Simulation summary

Within CCSD(T)//ωB97X-D3(BJ), the gas-phase dissociative electron attachment e⁻ + Te(SiMe3)Cl → Te(SiMe3)⁻ + Cl (remark: not checked against measurements) is found to have a thermochemical threshold energy at 0 K of 0.33 eV.